At the LDA level, the intermetallic Zr$_5$Ru$_4$Ni(110) surface (space group P4/mmm) (6.8 Å film) shows a near-Fermi-level density of states (DOS, window half-width ≈ 0.2 eV) of 0.778 states/eV per atom. At the vdW-DF-cx level, the (001) surface of Sr2IrN2 (space group I4/mmm) (18.6 Å film) (remark: doubtful: it includes the strain energy of another functional's geometry) shows a surface energy per unit area of 0.9 J m⁻².